We ran N12-SX on the Hf-Zr-Al compound Hf<sub>2</sub>Zr<sub>2</sub>Al<sub>3</sub> in #191 and found that its density of states within about 0.2 eV of the Fermi level is 0.295 states/eV per atom.
When platinum vanadium sulfide (PtV<sub>2</sub>S<sub>6</sub>) in #12 is calculated with HSE12, the density of states within about 0.2 eV of the Fermi level is 0.131 states/eV per atom.
We ran PBEsol on Co3Si in P63/mmc (+1% uniaxial strain along [0001]) and found that its density of states within about 0.2 eV of the Fermi level is 1.118 states/eV per atom, its energy relative to the unstrained cell is 1.387 meV/atom and its uniaxial stress, positive in tension is 4.403 GPa.
We ran MS-PBEl on the Ti-Ta-Ni-Al compound TiTaNiAl<sub>5</sub> in #3 and found that its density of states within about 0.2 eV of the Fermi level is 0.636 states/eV per atom.
We ran HSE06 on yttrium rhenium platinum silicide (Y<sub>2</sub>RePt<sub>3</sub>Si<sub>4</sub>) in #115 (under biaxial strain of +1.5% in the (001) plane) and found that its density of states within about 0.2 eV of the Fermi level is 0.280 states/eV per atom, its energy relative to the unstrained cell is 6.118 meV/atom and its mean in-plane stress, positive in tension is 3.900 GPa.
When the V-Fe compound VFe<sub>8</sub> in #139 (+1.5% biaxial strain in (001), no Poisson relaxation) is calculated with r²SCAN (remark: doubtful), the density of states within about 0.2 eV of the Fermi level is 0.535 states/eV per atom, the spin polarisation near the Fermi level is -35.71 % and the largest spin moment on one atom is 2.531 μB.
When Yb2AgAuIn4 in Amm2 (+1.5% uniaxial strain along [010]) is calculated with rMS-RPBEl (remark: doubtful), the density of states within about 0.2 eV of the Fermi level is 0.325 states/eV per atom.
When Ta4Ru in I4/m is calculated with PBEsol, the density of states within about 0.2 eV of the Fermi level is 0.629 states/eV per atom, the shear modulus (Hill average) is 83.19 GPa, the Young's modulus (Hill average) is 223.3 GPa, the elastic constant C11 is 331.9 GPa, the elastic constant C12 is 171.5 GPa and the elastic constant C13 is 192.9 GPa.